Computed values

Formula  Symmetry  Case  experimental value  Theory  Result
SnGe₃Se₃Te  Pm  (001) plane strained biaxially by -4.5%  -  LDA  calculated band gap 0.00 eV
BiBa₂SbO₆  Fm-3m  (001) plane strained biaxially by +1.2%  -  PBE  calculated band gap 1.55 eV
ZB InP  -  (001) plane strained biaxially by -1.5%  unstrained InP (F-43m): band gap = 1.35 eV (300 K)  GW (G0W0 from PBE)  calculated band gap 0.96 eV
WMo2Ni2  C2/m  -1% uniaxial strain along [100]  -  PBE  lattice constant a 8.717 Å; lattice constant b 2.638 Å; lattice constant c 6.688 Å; density 11.79 g/cm³; mean distance to the nearest neighbour 2.588 Å; shortest distance from Mo to its first shell of neighbours 2.575 Å
Rh₂TiZn  Fm-3m  -  -  r2SCAN  density 9.594 g/cm³; mean distance to the nearest neighbour 2.618 Å; lattice constant a 6.045 Å; mean distance from the Rh site to its 8 nearest neighbours 2.618 Å
SnGe₂Te₃  Cm  -  -  PBEsol  volume 28.9 Å³/atom
Ni₃Mn  Pm-3m  (110) plane strained biaxially by -0.8%  unstrained Ni3Mn (Cu3Au type, Pm-3m): saturation moment per atom = 1.1 μB (0 K, ordered state)  LDA  net moment 0.96 μB/atom
GaN  P6₃/mmc  starting from the P63/mmc structure  -  PET-OMAD-S (machine-learned potential)  energy relative to the wurtzite structure 231.6 meV/atom